DFT results

Compound & Space group & Functional & Bulk modulus B$_{0}$ [GPa] & lab value \\
\hline
monoclinic Cr$_{2}$ZrTe$_{4}$ & P2$_{1}$/m, #11 & r²SCAN+rVV10 & 52 & - \\
tetragonal AlSb & P4$_{2}$/mnm, #136 & r²SCAN & 48 & AlSb (F-43m): bulk modulus 59.4 GPa (300 K) \\
cubic Ca$_{6}$Sc$_{4}$Mg$_{19}$ & F$\bar{4}$3m, #216 & r²SCAN & 32 & - \\
tetragonal Cu$_{2}$CdGeSe$_{4}$ & - & r²SCAN & 64 & - \\